Calculated properties

crystal, system, method, remark, result
Si–N bond-breaking reaction between H₂SO₄ and Si(NHSiH₃)₂F-NHSiH₃ (silicon nitride in the cluster approximation) under aqueous conditions, "associative reaction path, 1 M etchant as a preformed complex, 3 added explicit waters", ωB97M-V/C-PCM//B3LYP-D4, this method missed its lab check, "Gibbs energy of the reactant complex relative to the separated reactants (25 °C) 7.3 kJ/mol; Gibbs energy of the first transition state relative to the separated reactants (Si-O forms and 2 H transfers, 25 °C) 13.4 kJ/mol; Gibbs energy of the intermediate relative to the separated reactants (adduct, 25 °C) 4.2 kJ/mol; Gibbs energy of the second transition state relative to the separated reactants (Si-N breaks, 25 °C) 15.1 kJ/mol; Gibbs energy of the product complex relative to the separated reactants (25 °C) -65.4 kJ/mol"
the aqueous cleavage of the Si-O bond of Si(OH)3-OSi(OH)3 (a cluster model of SiO2) by F⁻, "4 further explicit waters, etchant at 1 mol/L, associative path", PBE0-D3(BJ)/SMD//B3LYP-D4, this method missed its lab check, "Gibbs energy of the reactant complex relative to the separated reactants (25 °C) -18.9 kJ/mol; Gibbs energy of the first transition state relative to the separated reactants (Si-F forms, 25 °C) 21.8 kJ/mol; Gibbs energy of the intermediate relative to the separated reactants (adduct, 25 °C) 3.8 kJ/mol; Gibbs energy of the second transition state relative to the separated reactants (Si-O breaks, 25 °C) 44.3 kJ/mol; Gibbs energy of the product complex relative to the separated reactants (25 °C) 8.8 kJ/mol"
aqueous Si-O scission with H₂PO₄⁻ as the etching species (Si(OH)₃-OSi(OH)₃ cluster for SiO₂), "3 extra explicit H2O, [etchant] = 1 M, associative pathway", ωB97M-V/C-PCM//B3LYP-D4, this method missed its lab check, "Gibbs energy of the reactant complex relative to the separated reactants (25 °C) -21.4 kJ/mol; Gibbs energy of the first transition state relative to the separated reactants (Si-O forms, 25 °C) 35.6 kJ/mol; Gibbs energy of the intermediate relative to the separated reactants (adduct, 25 °C) 18.4 kJ/mol; Gibbs energy of the second transition state relative to the separated reactants (Si-O breaks and H transfer, 25 °C) 46.5 kJ/mol; Gibbs energy of the product complex relative to the separated reactants (25 °C) -12.1 kJ/mol"
aqueous cleavage of the Hf-O bond of Hf(OH)3-OY(OH)2(H2O) (a cluster model of doped or mixed HfO2) by acid hydrolysis with H3O⁺, "hydrolysis reaction, 3 additional explicit waters, etchant concentration 1 mol/L", PBE0-D3(BJ)/SMD//B3LYP-D4, "this method missed its lab check; includes the metal's uptake of water; the metal may hold too few waters; forms with a further bridge, which can be much lower, were left out", "Gibbs energy of the reactant complex relative to the separated reactants (25 °C) -121.8 kJ/mol; Gibbs energy of the transition state relative to the separated reactants (Hf-O breaks and H transfer, 25 °C) -83.6 kJ/mol"
aqueous Si-O scission with H₂F₃⁻ as the etching species (Si(OSiH₃)₃-OH cluster for SiO₂), "3 extra explicit H2O, [etchant] = 1 M, associative pathway", LC-ωPBE-D3(BJ)/SMD//B3LYP-D4, this method missed its lab check, "Gibbs energy of the reactant complex relative to the separated reactants (25 °C) 29.6 kJ/mol; Gibbs energy of the first transition state relative to the separated reactants (Si-F forms and H transfer, 25 °C) 58.4 kJ/mol; Gibbs energy of the intermediate relative to the separated reactants (adduct, 25 °C) 36.3 kJ/mol; Gibbs energy of the second transition state relative to the separated reactants (Si-O breaks, 25 °C) 49.7 kJ/mol; Gibbs energy of the product complex relative to the separated reactants (25 °C) 11.4 kJ/mol"
Si–Si oxidation by HO₂⁻(aq) in silicon modeled as the Si(OH)₃-SiH₂OH cluster, "stepwise oxidation mechanism, 3 additional explicit waters, etchant concentration 1 mol/L", DLPNO-CCSD(T)/CBS//B3LYP-D4 plus ωB97M-V/SMD solvation, this method missed its lab check, "Gibbs energy of the reactant complex relative to the separated reactants (25 °C) -13.5 kJ/mol; Gibbs energy of the first intermediate relative to the separated reactants (with the bond whole, 25 °C) -3.2 kJ/mol; Gibbs energy of the second transition state relative to the separated reactants (Si-O forms and Si-O breaks, 25 °C) 14.3 kJ/mol; Gibbs energy of the second intermediate relative to the separated reactants (adduct, 25 °C) -4.5 kJ/mol; Gibbs energy of the third transition state relative to the separated reactants (Si-O forms, Si-Si breaks, O-O breaks and H transfer, 25 °C) 6.6 kJ/mol; Gibbs energy of the product complex relative to the separated reactants (25 °C) -609.1 kJ/mol"
silicon oxidation by aqueous H₂O₂ in the cluster approximation (Si-Si bond of Si(SiH₃)₂(OH)-SiH₃), "1 further explicit water, etchant at 1 mol/L, multistep oxidation", PBE0-D3(BJ)/SMD//B3LYP-D4, this method missed its lab check, "Gibbs energy of the reactant complex relative to the separated reactants (25 °C) 26.5 kJ/mol; Gibbs energy of the first transition state relative to the separated reactants (Si-O forms and 2 H transfers, 25 °C) 116.2 kJ/mol; Gibbs energy of the intermediate relative to the separated reactants (adduct, 25 °C) 101.9 kJ/mol; Gibbs energy of the second transition state relative to the separated reactants (Si-O forms, Si-Si breaks, O-O breaks and 2 H transfers, 25 °C) 112.3 kJ/mol; Gibbs energy of the product complex relative to the separated reactants (25 °C) -476.2 kJ/mol"
aqueous-phase Ge-O bond scission by HCl in the SiGe oxide model cluster Ge(OH)₃-OSi(OH)₃, "associative reaction path, 1 M etchant as a preformed complex, 3 added explicit waters", PBE0-D3(BJ)/SMD//B3LYP-D4, this method missed its lab check, "Gibbs energy of the reactant complex relative to the separated reactants (25 °C) -2.3 kJ/mol; Gibbs energy of the first transition state relative to the separated reactants (Ge-Cl forms, 25 °C) 13.3 kJ/mol; Gibbs energy of the first intermediate relative to the separated reactants (adduct, 25 °C) 10.2 kJ/mol; Gibbs energy of the second transition state relative to the separated reactants (H transfer, 25 °C) 18.0 kJ/mol; Gibbs energy of the second intermediate relative to the separated reactants (adduct, 25 °C) 19.3 kJ/mol; Gibbs energy of the third transition state relative to the separated reactants (Ge-O breaks, 25 °C) 27.7 kJ/mol"
"ZrO₂ etching in water (cluster Zr(OH)₃-OZr(OH)₃, Zr-O bond broken by 2 HF)", "3 additional explicit water molecules, 1 M preassociated etchant, incoming ligand binds to the metal first", PBE0-D3(BJ)/SMD//B3LYP-D4, "this method missed its lab check; includes the metal's uptake of water; the metal may hold too few waters; forms with a further bridge, which can be much lower, were left out", "Gibbs energy of the reactant complex relative to the separated reactants (25 °C) -54.6 kJ/mol; Gibbs energy of the first transition state relative to the separated reactants (Zr-F forms and H transfer, 25 °C) -39.1 kJ/mol; Gibbs energy of the first intermediate relative to the separated reactants (with the bond whole and a new group other than water on the metal, 25 °C) -105.7 kJ/mol; Gibbs energy of the second transition state relative to the separated reactants (Zr-F forms and 2 H transfers, 25 °C) -77.3 kJ/mol; Gibbs energy of the second intermediate relative to the separated reactants (with the bond whole and a new group other than water on the metal, 25 °C) -148.6 kJ/mol; Gibbs energy of the third transition state relative to the separated reactants (2 H transfers, 25 °C) -100.4 kJ/mol"
"aqueous Si(NH₂)₃-NHBH₂ + HF + H₃O⁺ reaction (Si–N cleavage, SiBN cluster model)", "associative reaction path, 1 M etchant as a preformed complex, 3 added explicit waters", LC-ωPBE-D3(BJ)/SMD//B3LYP-D4, this method missed its lab check, "Gibbs energy of the reactant complex relative to the separated reactants (25 °C) -32.1 kJ/mol; Gibbs energy of the first transition state relative to the separated reactants (Si-O forms, 25 °C) -23.6 kJ/mol; Gibbs energy of the first intermediate relative to the separated reactants (adduct, 25 °C) -50.7 kJ/mol; Gibbs energy of the second intermediate relative to the separated reactants (adduct, 25 °C) -98.0 kJ/mol; Gibbs energy of the third transition state relative to the separated reactants (2 H transfers, 25 °C) -78.4 kJ/mol; Gibbs energy of the third intermediate relative to the separated reactants (adduct, 25 °C) -99.0 kJ/mol"
HF₂⁻-induced Si–Si cleavage of Si(SiH₃)(OH)F-SiH₃ in water (cluster model for Si), "3 extra explicit H2O, [etchant] = 1 M, associative pathway", ωB97M-V/SMD//B3LYP-D4, this method missed its lab check, "Gibbs energy of the reactant complex relative to the separated reactants (25 °C) 18.7 kJ/mol; Gibbs energy of the first transition state relative to the separated reactants (Si-F forms and H transfer, 25 °C) 22.3 kJ/mol; Gibbs energy of the first intermediate relative to the separated reactants (adduct, 25 °C) 5.2 kJ/mol; Gibbs energy of the second transition state relative to the separated reactants (Si-Si breaks, 25 °C) 51.5 kJ/mol; Gibbs energy of the second intermediate relative to the separated reactants (with the bond broken and a new group on the center, 25 °C) 42.1 kJ/mol; Gibbs energy of the third transition state relative to the separated reactants (2 H transfers, 25 °C) 46.1 kJ/mol"
the aqueous cleavage of the Ge-Cl bond of Ge(OH)3-Cl by acid hydrolysis with H3O⁺, "3 further explicit waters, etchant at 1 mol/L, associative path", PBE0-D3(BJ)/SMD//B3LYP-D4, "this method missed its lab check; probably too high, as the hydronium must stay beside the bond", "Gibbs energy of the reactant complex relative to the separated reactants (25 °C) 25.0 kJ/mol; Gibbs energy of the first transition state relative to the separated reactants (Ge-O forms, 25 °C) 47.1 kJ/mol; Gibbs energy of the first intermediate relative to the separated reactants (adduct, 25 °C) 43.0 kJ/mol; Gibbs energy of the second intermediate relative to the separated reactants (adduct, 25 °C) 65.8 kJ/mol; Gibbs energy of the third transition state relative to the separated reactants (Ge-Cl breaks, 25 °C) 76.3 kJ/mol; Gibbs energy of the product complex relative to the separated reactants (25 °C) 47.3 kJ/mol"
splitting of the Si–N linkage of Si(OSiH₃)₃-NHSiH₃ (a molecular model of silicon oxynitride) by a molecule of HF in aqueous media, "3 extra explicit H2O, [etchant] = 1 M, associative pathway", r²SCAN-D4/SMD//B3LYP-D4, this method missed its lab check, "Gibbs energy of the reactant complex relative to the separated reactants (25 °C) 28.3 kJ/mol; Gibbs energy of the first transition state relative to the separated reactants (Si-F forms and H transfer, 25 °C) 51.5 kJ/mol; Gibbs energy of the first intermediate relative to the separated reactants (adduct, 25 °C) 44.0 kJ/mol; Gibbs energy of the second transition state relative to the separated reactants (H transfer, 25 °C) 42.1 kJ/mol; Gibbs energy of the second intermediate relative to the separated reactants (adduct, 25 °C) -1.5 kJ/mol; Gibbs energy of the third transition state relative to the separated reactants (Si-N breaks, 25 °C) 17.8 kJ/mol"
H₃PO₄-assisted reaction of H2O with Si(OSiH₃)₃-F (a fluorinated SiO₂ model cluster) that breaks the Si-F bond in aqueous solution, "3 extra explicit H2O, [etchant] = 1 M, associative pathway", r²SCAN-D4/SMD//B3LYP-D4, this method missed its lab check, "Gibbs energy of the reactant complex relative to the separated reactants (25 °C) 30.8 kJ/mol; Gibbs energy of the first transition state relative to the separated reactants (Si-O forms, 25 °C) 53.8 kJ/mol; Gibbs energy of the first intermediate relative to the separated reactants (adduct, 25 °C) 46.9 kJ/mol; Gibbs energy of the third transition state relative to the separated reactants (Si-F breaks and H transfer, 25 °C) 62.8 kJ/mol; Gibbs energy of the product complex relative to the separated reactants (25 °C) 32.7 kJ/mol"
the aqueous cleavage of the Si-O bond of Si(OH)F2-OSiH3 (a cluster model of SiO2) by water (helped by H2PO4⁻), "3 further explicit waters, etchant at 1 mol/L, associative path", PBE0-D3(BJ)/SMD//B3LYP-D4, this method missed its lab check, "Gibbs energy of the reactant complex relative to the separated reactants (25 °C) 0.5 kJ/mol; Gibbs energy of the first transition state relative to the separated reactants (Si-O forms, 25 °C) 26.2 kJ/mol; Gibbs energy of the first intermediate relative to the separated reactants (adduct, 25 °C) 14.5 kJ/mol; Gibbs energy of the second transition state relative to the separated reactants (H transfer, 25 °C) 11.9 kJ/mol; Gibbs energy of the second intermediate relative to the separated reactants (adduct, 25 °C) 7.7 kJ/mol; Gibbs energy of the third intermediate relative to the separated reactants (adduct, 25 °C) 30.8 kJ/mol"
"GeH(SiH₃)₂-H + HF₂⁻ (aqueous Ge-H cleavage, SiGe cluster model)", "1 M etchant, +3 explicit H2O, direct reaction, no adduct formed", ωB97M-V/SMD//B3LYP-D4, this method missed its lab check, "Gibbs energy of the reactant complex relative to the separated reactants (25 °C) 25.7 kJ/mol; Gibbs energy of the transition state relative to the separated reactants (2 Ge-F bonds form, Ge-H breaks and H transfer, 25 °C) 134.4 kJ/mol; Gibbs energy of the product complex relative to the separated reactants (25 °C) 21.9 kJ/mol"